Computed values

| Crystal | Symmetry | Case | Method | Remark | Depth of the valence band maximum below the vacuum level in semilocal DFT [eV] | Electron affinity (semilocal DFT) [eV] | measured |
|---|---|---|---|---|---|---|---|
| CsDyW2O8 | P2/c | (010) surface | r2SCAN+rVV10 | 4f levels left out | 5.37 | 1.15 | - |
| (010) SbS2 surface | C2/m | atoms: as cut | r2SCAN+rVV10 | - | 5.39 | 4.18 | - |
| (001) Sn4(CO3)I6·H2O surface | P2_1/m | - | r2SCAN+rVV10 | - | 5.11 | 2.85 | - |
| SrNb2O6 | Fm-3m | (100) surface, atoms: as cut | r2SCAN+rVV10 | - | 5.99 | 4.06 | - |
| (100) HfGeO4 surface | I4_1/amd | atoms: as cut, against: GaAs | r2SCAN | - | 8.49 | 3.39 | - |
| CuInGeS4 | I-4 | (110) surface | r2SCAN+rVV10 | about 0.5 eV more on a face of like energy; a learned potential puts a cut that couldn't be used 0.10 J/m² lower | 5.66 | 3.99 | - |
| magnesium mercury oxide Mg5HgO6 | C2/m | (10-1) slab, atoms: as cut | r2SCAN | - | 4.31 | 2.16 | - |
| Ca2Zr3O8 | C2/m | (100) surface, atoms: as cut, against: SiC | r2SCAN | - | 2.88 | -1.45 | - |
| GaSiO3 | P21 | (100) surface | r2SCAN+rVV10 | about 0.4 eV less on a face of like energy | 5.64 | 4.38 | - |
| (010) Zn2AlO2N surface | Cmc2_1 | - | r2SCAN+rVV10 | - | 6.33 | 4.24 | - |
| AgIn3Sb2Te2 | Fmm2 | (010) surface, against: water | r2SCAN+rVV10 | - | 4.78 | 4.48 | - |
| (101) orthorhombic BiTaO4 surface | - | - | r2SCAN | - | 6.01 | 2.47 | - |
| Na2Pb3S4 | R-3m | (10-110) surface | r2SCAN+rVV10 | - | 4.38 | 3.16 | - |
| InCrO3 | R3c | (11-20) surface | r2SCAN+rVV10 | - | 5.56 | 3.76 | - |
| (101) NiTeO4 surface | P2_1/c | atoms: as cut | r2SCAN+U+rVV10 | - | 7.91 | 6.14 | - |
| (010) orthorhombic MgSiN2 surface | Pna2_1 | - | r2SCAN+rVV10 | - | 5.86 | 1.11 | - |
| (001) Sn5(BF4)F9 surface | P2_1/c | - | r2SCAN+rVV10 | - | 6.72 | 2.52 | - |
| (100) Ba2InO3F surface | P4/nmm | atoms: as cut | r2SCAN+rVV10 | - | 3.91 | 1.05 | - |
| bismuth sulfide BiS2 | C2/m | (010) slab, atoms: as cut | r2SCAN+rVV10 | - | 5.17 | 3.91 | - |
| potassium silver bismuth oxide KAgBi2O4 | C2 | (10-1) slab | r2SCAN+rVV10 | a learned potential puts a cut that couldn't be used 0.06 J/m² lower | 5.41 | 3.97 | - |
| (100) orthorhombic MgB12C2 surface | - | atoms: as cut | r2SCAN+rVV10 | - | 6.53 | 4.15 | - |
| Sb(BF4)F4 | P21/c | (001) surface | r2SCAN+rVV10 | - | 11.09 | 5.72 | - |
| zinc indium gallium telluride ZnInGaTe4 | I-4 | (100) slab | r2SCAN+rVV10 | about 0.3 eV less on a face of like energy | 5.68 | 4.32 | - |
| (110) B3 AlAs surface | - | - | r2SCAN+rVV10 | - | 5.61 | 3.86 | AlAs (F-43m): ionisation energy 6 eV; AlAs (zincblende, F-43m): electron affinity 3.5 eV (298 K) |
| (010) β-Li2BeSiO4 surface | - | atoms: as cut, against: water | r2SCAN+rVV10 | - | 6.67 | -0.21 | - |
| barium strontium oxide Ba3Sr4O7 | R-3m | (01-114) slab, atoms: as cut | r2SCAN+rVV10 | - | 4.21 | 1.21 | - |
| praseodymium palladium oxide Pr2PdO4 | Cmce | (111) slab | r2SCAN | about 0.7 eV more on a face of like energy; 4f levels left out | 4.48 | 4.13 | - |
| calcium lanthanum aluminum oxide CaLaAlO4 | I4mm | (110) slab, atoms: as cut | r2SCAN+rVV10 | - | 7.28 | 3.88 | - |